First-principles data

MgYAuPb (F-43m), under biaxial strain of +2% in the (001) plane by PBE => crystallographic density Dx 8.937 g cm⁻³, average nearest-neighbor distance 3.150 angstrom, shortest center-to-vertex distance in the Y coordination polyhedron 3.150 angstrom, longest Y bond length in the first coordination shell 3.150 angstrom, ε⊥ (normal to the (001) plane) -2.184 %